First-principles data

Compound	Symmetry	System	Method	Share of the lattice thermal conductivity that is tunnelling between modes at 300 K by the Boltzmann equation in r2SCAN, with one element's mass changed [%]	Share of the heat-carrying phonons' scattering that is by four-phonon collisions at 300 K by the Boltzmann equation in r2SCAN, with one element's mass changed [%]	Free path beyond which half of the heat is carried at 300 K by the Boltzmann equation in r2SCAN, with one element's mass changed [nm]
monoclinic Tl2Ge2Se5	C2/c, monoclinic	temperature: 300, mass of: Tl, mass: 132.9	Boltzmann equation in r2SCAN+rVV10, with Tl's mass set to 132.9	38	17	17.1
orthorhombic SrSc2S4	Pnma, orthorhombic	temperature: 300, mass of: Sr, mass: 40.0	Boltzmann equation in r2SCAN, with Sr's mass set to 40	8	7	17.7
monoclinic Zn2GaSbN4	Pc, monoclinic	temperature: 300, mass of: Sb, mass: 72.6	Boltzmann equation in r2SCAN, with Sb's mass set to 72.6	0.0	5	420.6
delafossite CuRhO2	R-3m	temperature: 300, mass of: O, mass: 32.0	Boltzmann equation in r2SCAN, with O's mass set to 32	0.0	16	84.2